compound	space group	functional	remark	energy of mixing ΔE_mix (reference states: Cs3P2Cl9 and Cs3P2Br9, both in space group P-3m1) [meV atom⁻¹]
Cs3P2BrCl8	C2/m, #12	rSCAN	doubtful: it includes the strain energy of another functional's geometry	2.221